Simulation summary

Compound, Case, Theory, "Lowest calculated energy vs. the NN pair (charge -4, separation 4.54 Å) [eV]"
baddeleyite-type HfO2, Sr–Sr defect pair (Sr_Hf–Sr_Hf), DFT-r2SCAN, -0.20